DFT results

Task: estimate the PBE+D3(BJ) result for CaSn2ZnO4 in P4mm (remark: doubtful).
Answer: CBM effective mass 0.71 m₀